the aqueous equilibrium [In(H2O)6]³⁺ + CN⁻ ⇌ [In(CN)(H2O)6]²⁺, ligand, in any protonation state: cyanide by PBE0-D3(BJ)/SMD//B3LYP-D4 with no outer waters (remark: the same calculation in ωB97M-V/SMD missed its lab check; the method's mean absolute error on like measurements is 8.8 log units) => base-10 logarithm of the binding constant K at 25 °C 13.0